Calculated properties

At the DFT (r2SCAN) level, vacancy-mediated migration of K in ScAl3 [Pm-3m] (substituting for Al, as a complex with a vacant Al site) shows a Bader charge on K at the saddle point of 0.47 e, a K magnetic moment at the saddle point of 0 μB, a transition-state relaxation volume of 23.0 Å³, a shortest K–Sc separation in the transition-state geometry of 2.93 Å and a shortest K–Al separation in the transition-state geometry of 2.98 Å. According to binary-encounter-Bethe (BEB) theory on G0W0 levels//ωB97X-D3(BJ), gaseous RhCp(C2H4)2 (name: (cyclopentadienyl)bis(ethylene)rhodium) (remark: not checked against measurements) has a Maxwellian-averaged ionization rate coefficient at an electron temperature of 2 eV of 1.8e-15 m³/s, a Maxwellian-averaged ionization rate coefficient at an electron temperature of 3 eV of 1.1e-14 m³/s, a Maxwellian-averaged ionization rate coefficient at an electron temperature of 5 eV of 5.5e-14 m³/s and a Maxwellian-averaged ionization rate coefficient at an electron temperature of 10 eV of 2.5e-13 m³/s.